Calculated properties

According to r2SCAN, Hf substituting for Sc in SrScSb (P4/nmm) (1 in 8) has a density of states within about 0.4 eV of the Fermi level of 0.928 states/eV per atom.